First-principles data

PBEsol predicts that a film with its surfaces parallel to the (10-10) planes of NiGe (about 10 Å thick, with Co for the outermost Ni) has a density of states within about 0.2 eV of the Fermi level of 0.752 states/eV per atom.
r2SCAN predicts that the (111) surface of CaTl3 [Pm-3m] (5.5 Å film) (remark: doubtful) has a density of states within about 0.2 eV of the Fermi level of 0.459 states/eV per atom.
HSE06 gives a film with its surfaces parallel to the (110) planes of Ru2CoCuAl4 (about 8 Å thick, with Ni for the outermost Al) a density of states within about 0.2 eV of the Fermi level of 0.270 states/eV per atom, a spin polarisation near the Fermi level of -20.87 % and a largest spin moment on one atom of 1.931 μB.
r²SCAN+rVV10 predicts that a sheet of SiTe [P-3m1] (4 layers) has a density of states within about 0.2 eV of the Fermi level of 0.101 states/eV per atom.
HISS gives a (10-10) slab of Sc2Co3Ga [P63/mmc, No. 194] (12.9 Å film) a density of states within about 0.2 eV of the Fermi level of 0.291 states/eV per atom, a spin polarisation near the Fermi level of -16.14 % and a largest spin moment on one atom of 1.990 μB.
LDA predicts that a freestanding sheet of NbMo3S4Se4 [Cm, No. 8] (1 layer) has a density of states within about 0.2 eV of the Fermi level of 0.342 states/eV per atom.
r2SCAN predicts that the (10-10) surface of La3Pt2In3 [P-62m] (13.5 Å film) has a density of states within about 0.2 eV of the Fermi level of 0.654 states/eV per atom.
HSE06 predicts that a (010) slab of Nb3Pd [Cmmm, No. 65] (8.7 Å film) has a density of states within about 0.2 eV of the Fermi level of 0.823 states/eV per atom.
mBEEF predicts that a (110) slab of TaPd2Zn [P4/mmm, No. 123] (6.0 Å film) has a density of states within about 0.2 eV of the Fermi level of 0.584 states/eV per atom.
HSE06 predicts that the (100) surface of Ti7Rh [Immm] (7.7 Å film) has a density of states within about 0.2 eV of the Fermi level of 0.702 states/eV per atom.
HISS gives a (100) slab of Ti5Si [Cmmm, No. 65] (9.8 Å film) a density of states within about 0.2 eV of the Fermi level of 0.729 states/eV per atom.
r2SCAN gives a film with its surfaces parallel to the (101) planes of Au2In (about 9 Å thick, with Cu for the outermost In) (remark: doubtful) a density of states within about 0.2 eV of the Fermi level of 0.184 states/eV per atom.
r2SCAN predicts that a (11-20) film of CoNiCu3 (about 7 Å thick, with Ru for the outermost Co) has a density of states within about 0.2 eV of the Fermi level of 0.607 states/eV per atom, a spin polarisation near the Fermi level of -37.77 % and a largest spin moment on one atom of 1.936 μB.
HSE06 predicts that a (110) slab of Heusler ZrCo2Al (10.6 Å film) (remark: doubtful) has a density of states within about 0.2 eV of the Fermi level of 0.293 states/eV per atom.
LDA predicts that a (110) slab of YRhPdZn [F-43m, No. 216] (11.4 Å film) has a density of states within about 0.2 eV of the Fermi level of 0.458 states/eV per atom.
SOGGA predicts that a film with its surfaces parallel to the (010) planes of VNi2Ge (about 8 Å thick (on the ordered crystal's own axes), with Co for the outermost Ni) has a density of states within about 0.2 eV of the Fermi level of 0.997 states/eV per atom.